DFT results

At the RPBE//rev-vdW-DF2 level, atomic carbon adsorbed on rhodium (111) with iodine preadsorbed at 3.0 atoms/nm² (1.01 nm² surface supercell) (remark: the same calculation in rev-vdW-DF2 missed its lab check on clean surfaces) shows a ΔE_form (ref. CH4(g) and H2(g)) of 1.86 eV and an E_ads − E_ads(clean surface), positive if weaker of 0.10 eV.